Computed values

monoclinic Y3Mg2Pd4 [C2/m] | r²SCAN | hyperbolic bandwidth: 0.00 eV | avg. Im ε_inter for λ from 800 to 2500 nm: 40
monoclinic Ba4Rh3C5 [C2/m] | r²SCAN | avg. Im ε_inter for λ from 800 to 2500 nm: 13